Simulation summary

crystal, theory, remark, result
Fm-3m CaO(100) on P213 OsSi(100), r²SCAN+rVV10, -, separation work 1.69 J m-2; smallest cross-interface atomic separation 1.99 Å; interface dipole -3.37 eV
Fm-3m ZrO2(111) on Pbcn MgTe2O5(010), r²SCAN+rVV10, -, separation work 1.24 J m-2; smallest cross-interface atomic separation 2.00 Å; interface dipole 0.218 eV
Zn (0001) on HfPdSn (110), r²SCAN+rVV10, this method failed a lab check: work of separation, separation work 1.99 J m-2
CrB4 (101) on Cr5B3 (001), r²SCAN+rVV10, -, separation work 5.76 J m-2; smallest cross-interface atomic separation 2.05 Å; work function of the film minus that of the substrate 0.943 eV
NiGe (001) on SrCuAs (10-10), r²SCAN+rVV10, this method failed a lab check: work of separation, separation work 1.40 J m-2
"TiN (100) on Ca (100), coincidence cell 2", r²SCAN+rVV10, -, separation work 1.14 J m-2; smallest cross-interface atomic separation 2.42 Å; work function of the film minus that of the substrate 0.0361 eV
"YB12 (110) on Cu3Sn (100), coincidence cell 2", r²SCAN+rVV10, -, separation work 2.58 J m-2; smallest cross-interface atomic separation 2.11 Å; work function of the film minus that of the substrate 0.796 eV
Sc3InN (110) on cubic LaAlO3 (110), r²SCAN+rVV10, this method failed a lab check: work of separation, separation work 1.59 J m-2
"Mg (0001) on SrRuO3 (010), coincidence cell 2", r²SCAN+rVV10, -, separation work 3.21 J m-2; smallest cross-interface atomic separation 1.99 Å; work function of the film minus that of the substrate -0.906 eV
"Ge (100) on Ca4Sb2O (001), coincidence cell 2", r²SCAN+rVV10, -, separation work 0.921 J m-2; smallest cross-interface atomic separation 2.78 Å; interface dipole 1.08 eV
TaB2 (0001) on Cu2ZnGeS4 (001), r²SCAN+rVV10, this method failed a lab check: work of separation, separation work 2.85 J m-2
Fm-3m CaF2(110) on F-43m ZnS(110), r²SCAN+rVV10, -, separation work 0.790 J m-2; smallest cross-interface atomic separation 2.08 Å; interface dipole -2.34 eV
"SrMg2Sb2 (10-11) on CdTe (100), coincidence cell 2", r²SCAN+rVV10, -, separation work 0.580 J m-2; smallest cross-interface atomic separation 2.82 Å; interface dipole -0.796 eV
Pd (100) on MgO (100), r²SCAN+rVV10, this method failed a lab check: work of separation, separation work 1.09 J m-2
WSe2 (0001) on AgCoO2 (0001), r²SCAN+rVV10, -, separation work 0.920 J m-2; smallest cross-interface atomic separation 2.43 Å; interface dipole 0.0149 eV
"monoclinic MoO2 (100) on TiSi (110), coincidence cell 2", r²SCAN+rVV10, -, separation work 1.93 J m-2; smallest cross-interface atomic separation 1.90 Å; work function of the film minus that of the substrate -0.0612 eV